Task: estimate the HSE06 result for P on Si's site next to vanadium (V, which isn't a vacancy) on Si's site in 4H-SiC [P63mc] (4H polytype, charge 0, spin 1, on the quasi-cubic site of Si and the quasi-cubic site of Si, about C1 symmetry, nucleus: C with 3 Si at 1.84 to 1.85 Å and 1 V at 2.05 Å, 2.05 Å from the atom with the most spin).
Answer: principal ¹³C hyperfine coupling constant of smallest magnitude -12.6 MHz, principal ¹³C hyperfine coupling constant of intermediate magnitude -14.2 MHz, ¹³C hyperfine principal value Azz (largest in magnitude) -14.6 MHz and core-polarization correction to the ¹³C Fermi-contact hyperfine coupling 1.67 MHz